| formula | symmetry | functional | net moment [μB/atom] |
|---|---|---|---|
| monoclinic TaV5C4 | C2/m | r2SCAN meta-GGA | 0.0 |
| olivine-type BeAl2O4 | - | r2SCAN meta-GGA | 0.0 |